DFT results

| compound | symmetry | theory | result |
|---|---|---|---|
| K2TeS3 | P21/c | r²SCAN+rVV10 | energy separation ΔE to the next valence band 0.00 eV |
| PtAu4 | I4/m, No. 87 | r²SCAN | average partial charge on platinum by Bader partitioning -0.11 e; average partial charge on gold by Bader partitioning 0.03 e |
| C9H13Cl2CoNS2 | P-1, No. 2 | r²SCAN+rVV10 | net magnetic moment μ 0.00 μB per atom |
| RaPdCl6 | R-3m, No. 166 | r²SCAN+rVV10 | conduction-band effective mass 0.75 m₀ |
| AgHBr3 | P-1, No. 2 | r²SCAN+rVV10 | V/N 24.4 A^3/atom |
| CrMn2Ru5 | Cm | r²SCAN | largest sphere-integrated spin magnetisation 3.36 Bohr magnetons |
| Sc6Rh5Al | Immm, No. 71 | r²SCAN | CIELAB lightness L* 69; color coordinate a* 8; b* coordinate in CIELAB colour space 10; metric chroma C*ab 13 |
| Y3CBi | P4/mbm | r²SCAN | EFG Vzz (C) 0.05 ×10²¹ V/m²; EFG asymmetry (C) 0.00; EFG Vzz (Bi) 13.8 ×10²¹ V/m²; EFG asymmetry (Bi) 0.40; Bi quadrupolar coupling constant CQ (absolute value) 141 MHz; highest NQR transition frequency for Bi 23.1 MHz |